r²SCAN ΔSCF on r²SCAN+rVV10 geometries predicts that a C atom (in C5H5Hf; bonded to H, 2 C and Hf; one of 5 alike) of the adsorbed product of the step O-H* + (O)2Hf(C5H5)(NMe2)* → (O)3Hf(C5H5)* + HNMe2 (earlier: HfCp(NMe2)3 binds at O-H and loses NMe2 as HNMe2, then the grafted group loses NMe2 as HNMe2 to another O-H) on amorphous SiO₂ with 4.1 OH groups/nm² (adsorbed at a surface density of 0.69 × 10¹⁴ per cm²) (remark: its lab check passed, but had no case like this; one small patch, and a learned potential made the glass; the surface is metastable, as it has a lower form; the product may have lower forms) has a binding energy Eb of the carbon 1s level with respect to the vacuum level of the surface without adsorbates (calibrated to one measured line) of 290.60 eV.